Calculated properties

With r²SCAN, we obtain for Sr2RhCu2 (Immm) an unscreened Drude plasma frequency ħω_p of 3.94 eV, a smallest eigenvalue of the unscreened plasma frequency tensor of 2.67 eV, a lowest bulk plasmon energy of 6.07 eV, a −ε′/ε″ (633 nm) of 0.19, a solar absorptance at zero transmittance of 46 % and a T_lum (film thickness 10 nm) of 34 %.
Calculations on ScTi2GaC (P4/mmm) with r²SCAN yield an unscreened Drude plasma frequency ħω_p of 3.40 eV, a smallest eigenvalue of the unscreened plasma frequency tensor of 3.31 eV, a lowest bulk plasmon energy of 15.44 eV, a solar absorptance at zero transmittance of 52 %, a T_lum (film thickness 10 nm) of 19 % and a spectral width of the hyperbolic regime of 0.00 eV.
With r²SCAN, we obtain for ScRu2SiC (No. 63) an unscreened Drude plasma frequency ħω_p of 3.37 eV, a smallest eigenvalue of the unscreened plasma frequency tensor of 3.13 eV, a lowest bulk plasmon energy of 19.08 eV, a solar absorptance at zero transmittance of 47 %, a T_lum (film thickness 10 nm) of 24 % and a spectral width of the hyperbolic regime of 0.00 eV.
With r2SCAN+rVV10, we obtain for CaLa4As5 (No. 71) an unscreened Drude plasma frequency ħω_p of 2.28 eV, a smallest eigenvalue of the unscreened plasma frequency tensor of 1.81 eV, a lowest bulk plasmon energy of 10.40 eV, a solar absorptance at zero transmittance of 67 %, a T_lum (film thickness 10 nm) of 54 % and a spectral width of the hyperbolic regime of 0.00 eV.
Calculations on La2Ir7Al12 (No. 174) with r²SCAN yield an unscreened Drude plasma frequency ħω_p of 2.56 eV, a smallest eigenvalue of the unscreened plasma frequency tensor of 0.97 eV, a lowest bulk plasmon energy of 16.61 eV, a solar absorptance at zero transmittance of 49 %, a T_lum (film thickness 10 nm) of 27 % and a spectral width of the hyperbolic regime of 0.00 eV.
Calculations on ScAuSb2 (Cm) with r²SCAN yield an unscreened Drude plasma frequency ħω_p of 5.60 eV, a smallest eigenvalue of the unscreened plasma frequency tensor of 5.04 eV, a lowest bulk plasmon energy of 15.30 eV, a −ε′/ε″ (633 nm) of 0.40, a solar absorptance at zero transmittance of 36 % and a T_lum (film thickness 10 nm) of 24 %.
With r²SCAN, we obtain for La2Ni4Al3 (No. 64) an unscreened Drude plasma frequency ħω_p of 2.56 eV, a smallest eigenvalue of the unscreened plasma frequency tensor of 2.06 eV, a lowest bulk plasmon energy of 13.77 eV, a −ε′/ε″ (633 nm) of 0.03, a solar absorptance at zero transmittance of 42 % and a T_lum (film thickness 10 nm) of 23 %.
With r²SCAN, we obtain for ThCr2Si2-type YIr2Si2 an unscreened Drude plasma frequency ħω_p of 4.47 eV, a smallest eigenvalue of the unscreened plasma frequency tensor of 3.85 eV, a lowest bulk plasmon energy of 18.20 eV, a solar absorptance at zero transmittance of 48 %, a T_lum (film thickness 10 nm) of 32 % and a spectral width of the hyperbolic regime of 0.00 eV.
Calculations on Nb4AuAl (No. 65) with r²SCAN yield an unscreened Drude plasma frequency ħω_p of 5.21 eV, a smallest eigenvalue of the unscreened plasma frequency tensor of 3.81 eV, a lowest bulk plasmon energy of 17.01 eV, a −ε′/ε″ (633 nm) of 0.24, a solar absorptance at zero transmittance of 37 % and a T_lum (film thickness 10 nm) of 23 %.
With r²SCAN, we obtain for Ta4WRh (No. 123) an unscreened Drude plasma frequency ħω_p of 5.36 eV, a smallest eigenvalue of the unscreened plasma frequency tensor of 4.29 eV, a lowest bulk plasmon energy of 22.61 eV, a −ε′/ε″ (633 nm) of 0.27, a solar absorptance at zero transmittance of 36 % and a T_lum (film thickness 10 nm) of 19 %.
Calculations on ZrNiZnIn (No. 216) with r²SCAN yield an unscreened Drude plasma frequency ħω_p of 4.85 eV, a lowest bulk plasmon energy of 13.98 eV, a threshold photon energy ħω_ib for interband absorption of 0.60 eV, a solar absorptance at zero transmittance of 48 %, a T_lum (film thickness 10 nm) of 28 % and an avg. Im ε_inter for λ from 800 to 2500 nm of 14.
Calculations on Co2Ni9Ga (No. 123) with r²SCAN yield an unscreened Drude plasma frequency ħω_p of 5.22 eV, a smallest eigenvalue of the unscreened plasma frequency tensor of 4.56 eV, a lowest bulk plasmon energy of 11.89 eV, a −ε′/ε″ (633 nm) of 0.52, a solar absorptance at zero transmittance of 29 % and a T_lum (film thickness 10 nm) of 18 %.
Calculations on Ca2Pd4Sn3Bi (No. 115) with r²SCAN yield an unscreened Drude plasma frequency ħω_p of 4.76 eV, a smallest eigenvalue of the unscreened plasma frequency tensor of 2.88 eV, a lowest bulk plasmon energy of 11.61 eV, a −ε′/ε″ (633 nm) of 1.1, a solar absorptance at zero transmittance of 33 % and a T_lum (film thickness 10 nm) of 49 %.
Calculations on InGa6Sn (No. 38) with r²SCAN yield an unscreened Drude plasma frequency ħω_p of 8.78 eV, a smallest eigenvalue of the unscreened plasma frequency tensor of 8.57 eV, a lowest bulk plasmon energy of 13.28 eV, a −ε′/ε″ (633 nm) of 1.4, a solar absorptance at zero transmittance of 13 % and a T_lum (film thickness 10 nm) of 10 %.
With r²SCAN, we obtain for Ni5AgGa4 (No. 123) an unscreened Drude plasma frequency ħω_p of 6.19 eV, a smallest eigenvalue of the unscreened plasma frequency tensor of 5.91 eV, a lowest bulk plasmon energy of 14.38 eV, a −ε′/ε″ (633 nm) of 0.50, a solar absorptance at zero transmittance of 38 % and a T_lum (film thickness 10 nm) of 39 %.
With r²SCAN, we obtain for Sc4Ru2PdIn (R-3m) an unscreened Drude plasma frequency ħω_p of 3.83 eV, a smallest eigenvalue of the unscreened plasma frequency tensor of 3.63 eV, a lowest bulk plasmon energy of 13.03 eV, a solar absorptance at zero transmittance of 42 %, a T_lum (film thickness 10 nm) of 33 % and a spectral width of the hyperbolic regime of 0.00 eV.
Calculations on Ti6Ge2As (P-62m) with r²SCAN yield an unscreened Drude plasma frequency ħω_p of 2.19 eV, a smallest eigenvalue of the unscreened plasma frequency tensor of 1.56 eV, a lowest bulk plasmon energy of 18.48 eV, a −ε′/ε″ (633 nm) of 0.37, a solar absorptance at zero transmittance of 43 % and a T_lum (film thickness 10 nm) of 34 %.
With r2SCAN+rVV10, we obtain for PtIn2Bi2Se2 (C2/m) an unscreened Drude plasma frequency ħω_p of 3.26 eV, a smallest eigenvalue of the unscreened plasma frequency tensor of 2.26 eV, a lowest bulk plasmon energy of 15.09 eV, a solar absorptance at zero transmittance of 53 %, a T_lum (film thickness 10 nm) of 23 % and a spectral width of the hyperbolic regime of 0.00 eV.
With r²SCAN, we obtain for Ca4TlPb3 (No. 123) an unscreened Drude plasma frequency ħω_p of 5.87 eV, a smallest eigenvalue of the unscreened plasma frequency tensor of 3.67 eV, a lowest bulk plasmon energy of 11.72 eV, a −ε′/ε″ (633 nm) of 2.3, a solar absorptance at zero transmittance of 25 % and a T_lum (film thickness 10 nm) of 56 %.
With r2SCAN+rVV10, we obtain for LaPd2Bi2 (P21/m) an unscreened Drude plasma frequency ħω_p of 3.71 eV, a smallest eigenvalue of the unscreened plasma frequency tensor of 2.96 eV, a lowest bulk plasmon energy of 11.16 eV, a solar absorptance at zero transmittance of 44 %, a T_lum (film thickness 10 nm) of 28 % and a spectral width of the hyperbolic regime of 0.00 eV.
With r²SCAN, we obtain for TaAuAl2 (P4/mmm) an unscreened Drude plasma frequency ħω_p of 4.78 eV, a smallest eigenvalue of the unscreened plasma frequency tensor of 4.50 eV, a lowest bulk plasmon energy of 18.03 eV, a solar absorptance at zero transmittance of 49 %, a T_lum (film thickness 10 nm) of 29 % and a spectral width of the hyperbolic regime of 0.00 eV.
With r²SCAN, we obtain for La2Ni3PtSi4 (No. 115) an unscreened Drude plasma frequency ħω_p of 4.29 eV, a smallest eigenvalue of the unscreened plasma frequency tensor of 3.10 eV, a lowest bulk plasmon energy of 15.65 eV, a solar absorptance at zero transmittance of 45 %, a T_lum (film thickness 10 nm) of 31 % and a spectral width of the hyperbolic regime of 0.00 eV.
Calculations on Zr2NiGeSi (No. 12) with r²SCAN yield an unscreened Drude plasma frequency ħω_p of 2.88 eV, a smallest eigenvalue of the unscreened plasma frequency tensor of 2.63 eV, a lowest bulk plasmon energy of 18.04 eV, a solar absorptance at zero transmittance of 49 %, a T_lum (film thickness 10 nm) of 25 % and a spectral width of the hyperbolic regime of 0.00 eV.
Calculations on Ba2LaPdO6 (Fm-3m) with r²SCAN yield an unscreened Drude plasma frequency ħω_p of 1.35 eV, a lowest bulk plasmon energy of 22.45 eV, a solar absorptance at zero transmittance of 82 %, a T_lum (film thickness 10 nm) of 90 % and an avg. Im ε_inter for λ from 800 to 2500 nm of 1.8.